Calculated properties

1. La2Au [Pnma]: r²SCAN+D4, for the best-conducting or the mean polarisation (remark: above a zero of ε1 at 0.54 eV that is too damped to count) energy of the lowest plasmon for the best-conducting or the mean polarisation 11.12 eV
2. SrCoGa4 [Pmma]: r²SCAN, for the best-conducting or the mean polarisation (remark: above a zero of ε1 at 0.88 eV that is too damped to count) energy of the lowest plasmon for the best-conducting or the mean polarisation 13.65 eV
3. HfMoTc2 [Fm-3m]: r²SCAN, for the best-conducting or the mean polarisation (remark: above a zero of ε1 at 0.42 eV that is too damped to count) energy of the lowest plasmon for the best-conducting or the mean polarisation 11.16 eV
4. Ba8Pt5 [Amm2]: r²SCAN, for the best-conducting or the mean polarisation (remark: above a zero of ε1 at 0.12 eV that is too damped to count) energy of the lowest plasmon for the best-conducting or the mean polarisation 7.14 eV
5. RhZn7 [Fm-3m]: r²SCAN, for the best-conducting or the mean polarisation energy of the lowest plasmon for the best-conducting or the mean polarisation 13.44 eV
6. ZrNb3C4 [R-3m], wavelength: 633, thickness: 10: r²SCAN, for the best-conducting or the mean polarisation (remark: above a zero of ε1 at 2.03 eV that is too damped to count) energy of the lowest plasmon for the best-conducting or the mean polarisation 17.90 eV
7. Hf3GaN [Cmcm]: r²SCAN, for the best-conducting or the mean polarisation (remark: above a zero of ε1 at 1.60 eV that is too damped to count) energy of the lowest plasmon for the best-conducting or the mean polarisation 16.81 eV
8. PtSi2 [Pnnm]: r²SCAN, for the best-conducting or the mean polarisation (remark: above a zero of ε1 at 1.59 eV that is too damped to count) energy of the lowest plasmon for the best-conducting or the mean polarisation 19.26 eV
9. Na13Cd2 [P-1]: r²SCAN+rVV10, for the best-conducting or the mean polarisation energy of the lowest plasmon for the best-conducting or the mean polarisation 6.71 eV
10. AuCu3-type LuPd3: r²SCAN, for the best-conducting or the mean polarisation (remark: above a zero of ε1 at 1.21 eV that is too damped to count) energy of the lowest plasmon for the best-conducting or the mean polarisation 10.20 eV
11. HfZn3 [P6_3/mmc]: r²SCAN+rVV10, for the best-conducting or the mean polarisation (remark: above a zero of ε1 at 0.89 eV that is too damped to count) energy of the lowest plasmon for the best-conducting or the mean polarisation 15.42 eV
12. PaC [Fm-3m]: r²SCAN+rVV10, for the best-conducting or the mean polarisation (remark: above a zero of ε1 at 1.11 eV that is too damped to count) energy of the lowest plasmon for the best-conducting or the mean polarisation 5.46 eV
13. SnTe2 [P-3m1]: r²SCAN, for the best-conducting or the mean polarisation (remark: above a zero of ε1 at 0.84 eV that is too damped to count) energy of the lowest plasmon for the best-conducting or the mean polarisation 5.97 eV
14. TaFeGe [Pnma]: r²SCAN, for the best-conducting or the mean polarisation (remark: above a zero of ε1 at 0.45 eV that is too damped to count) energy of the lowest plasmon for the best-conducting or the mean polarisation 20.64 eV
15. Tm2MgGe2 [P4/mbm]: r²SCAN, for the best-conducting or the mean polarisation (remark: above a zero of ε1 at 0.79 eV that is too damped to count) energy of the lowest plasmon for the best-conducting or the mean polarisation 15.22 eV
16. Cr5Se6S2 [P-3m1]: r²SCAN, for the best-conducting or the mean polarisation (remark: above a zero of ε1 at 0.73 eV that is too damped to count) energy of the lowest plasmon for the best-conducting or the mean polarisation 20.38 eV